{"formula": "chlorine-terminated Si(110) surface", "case": "reaction SiH4(g) + Cl* → H* + SiH3Cl(g) (exchange with a surface group; the two bonds swap partners) at a surface Si atom, 1.25 nm² cell", "xc": "transition-state theory on RPBE//r²SCAN+rVV10", "remark": "not checked against measurements; includes the strain of a crowded layer", "log10 of the rate of crossing the barrier in s⁻¹ (from the gas at 1 Torr, per free site, 400 °C)": -20.1, "log10 of the rate of crossing the barrier in s⁻¹ (from the gas at 1 Torr, per free site, 600 °C)": -14.9, "log10 of the rate of crossing the barrier in s⁻¹ (from the gas at 1 Torr, per free site, 800 °C)": -11.6, "log10 of the rate of crossing the barrier in s⁻¹ (from the gas at 1 Torr, per free site, 1000 °C)": -9.3}
{"formula": "α-cristobalite SiO2(101) with 4.9 F per nm²", "case": "etch step (*O)SiF3 + CH3F(g) → *OCH3 + SiF4(g) (CH3F breaking the last Si-O back bond; once the site has reacted with 2 HF), 1.63 nm² cell", "xc": "transition-state theory on rev-vdW-DF2//r²SCAN+rVV10", "remark": "r2SCAN+rVV10 missed its lab check on barriers", "log10 of the rate of crossing the barrier in s⁻¹ (from the gas at 1 Torr, per free site, 25 °C)": -39.8, "log10 of the rate of crossing the barrier in s⁻¹ (from the gas at 1 Torr, per free site, 250 °C)": -22.2, "log10 of the rate of crossing the barrier in s⁻¹ (from the gas at 1 Torr, per free site, 600 °C)": -12.6, "log10 of the rate constant of crossing the barrier in s⁻¹ (from the adsorbed state, 25 °C)": -34.6, "log10 of the rate constant of crossing the barrier in s⁻¹ (from the adsorbed state, 250 °C)": -14.9, "log10 of the rate constant of crossing the barrier in s⁻¹ (from the adsorbed state, 600 °C)": -4.3}